Computed values

tetragonal manganese nickel antimonide Mn2Ni9Sb (P4/mmm, #123) | PBEsol | density of states within about 0.4 eV of the Fermi energy 0.997 states/eV per atom | spin polarization near EF 9.34 % | largest atomic spin magnetic moment 3.149 μ_B
Cu4Zn8Sn (C2/m), neutral Sn-on-Cu antisite, 26-atom cell | HSE06 | density of states within about 0.4 eV of the Fermi energy 0.262 states/eV per atom
orthorhombic ScPb intermetallic (Pnma, #62) | PBEsol | density of states within about 0.4 eV of the Fermi energy 0.688 states/eV per atom
monoclinic Mg3Cu8In intermetallic (Cm, #8) | PBEsol | density of states within about 0.4 eV of the Fermi energy 0.394 states/eV per atom
hexagonal LuIrAl intermetallic (P-62m, #189), Al-site Sn, 16.7% Sn | PBEsol | density of states within about 0.4 eV of the Fermi energy 0.595 states/eV per atom
orthorhombic Pt4NiAl5 intermetallic (Cmmm, #65) | PBEsol | density of states within about 0.4 eV of the Fermi energy 0.377 states/eV per atom
Pt3Ag2 (P1), neutral Ag vacancy (site 2 of 4), 30-atom cell | HSE06 | density of states within about 0.4 eV of the Fermi energy 0.596 states/eV per atom
tetragonal TiMoAl4 intermetallic (I-4m2, #119), neutral Al monovacancy (next to 8 Al and 4 Ti), 48-atom cell | HSE06 | density of states within about 0.4 eV of the Fermi energy 0.442 states/eV per atom
monoclinic Zr2Cu2Ga3 intermetallic (P21/m, #11), neutral Cu-on-Ga antisite (3-fold site), 28-atom cell | r²SCAN+D3(BJ)-ATM | density of states within about 0.4 eV of the Fermi energy 0.471 states/eV per atom
tetragonal zirconium tantalum carbide ZrTa4C5 (I4/mmm, #139) | HSE12s | density of states within about 0.4 eV of the Fermi energy 0.246 states/eV per atom
tetragonal MnAu5In intermetallic (P4/mmm, #123) | r²SCAN | density of states within about 0.4 eV of the Fermi energy 0.377 states/eV per atom | spin polarization near EF -15.71 % | largest atomic spin magnetic moment 4.467 μ_B
hexagonal yttrium platinum germanide YPt2Ge (P63/mmc, #194), neutral Pt monovacancy, 32-atom cell | HSE06 | density of states within about 0.4 eV of the Fermi energy 0.311 states/eV per atom
Ta3ReSe8 (Imm2), neutral Re-on-Ta antisite (site 2 of 2), 24-atom cell | r²SCAN+rVV10 (remark: doubtful: the average over energy may be far from the value at the Fermi level itself, and can even change the other way) | density of states within about 0.4 eV of the Fermi energy 0.146 states/eV per atom
rhombohedral Ag7Cu2 intermetallic (R-3, #148) | r²SCAN (remark: doubtful) | density of states within about 0.4 eV of the Fermi energy 0.234 states/eV per atom
monoclinic NiCu8Al3 intermetallic (C2, #5) | HSE12s | density of states within about 0.4 eV of the Fermi energy 0.259 states/eV per atom
tetragonal iron palladium nickel nitride FePdNi2N (P4/mmm, #123), Fe-site Zn, 1 in 6 | PBEsol | density of states within about 0.4 eV of the Fermi energy 0.940 states/eV per atom | spin polarization near EF -40.25 % | net μ_spin per cell 19.43 μ_B | largest atomic spin magnetic moment 2.628 μ_B
cubic V4PS8 (F-43m, #216), neutral vanadium-on-S antisite (4-fold site), 26-atom cell | PBEsol | density of states within about 0.4 eV of the Fermi energy 0.622 states/eV per atom | spin polarization near EF -0.67 % | net μ_spin per cell 1.57 μ_B | largest atomic spin magnetic moment 0.317 μ_B
tetragonal FeNiZn2 intermetallic (P4mm, #99) | r²SCAN | density of states within about 0.4 eV of the Fermi energy 0.451 states/eV per atom | spin polarization near EF -37.05 % | largest atomic spin magnetic moment 2.942 μ_B
orthorhombic vanadium titanium oxide V2TiO5 (Cmcm, #63) | PBEsol | density of states within about 0.4 eV of the Fermi energy 0.676 states/eV per atom | spin polarization near EF 91.24 % | polycrystalline shear modulus in the Voigt-Reuss-Hill approximation 45.10 GPa | Young's modulus E in the Hill approximation 124.1 GPa | largest atomic spin magnetic moment 1.439 μ_B | Hill-averaged Poisson ratio 0.376
Nb6VPd (I4/mmm) | HSE06 | density of states within about 0.4 eV of the Fermi energy 0.779 states/eV per atom
tetragonal YPtAu2 intermetallic (I-4m2, #119) | LDA | density of states within about 0.4 eV of the Fermi energy 0.339 states/eV per atom
hR24-tungsten triboride | HISS | density of states within about 0.4 eV of the Fermi energy 0.072 states/eV per atom
orthorhombic scandium bismuth telluride Sc4BiTe3 (Pmmm, #47) | r²SCAN | density of states within about 0.4 eV of the Fermi energy 0.716 states/eV per atom
hexagonal zirconium gold nitride Zr4AuN3 (P63/mmc, #194), N-site S (site 2 of 2), 1 in 18 | r²SCAN | density of states within about 0.4 eV of the Fermi energy 0.407 states/eV per atom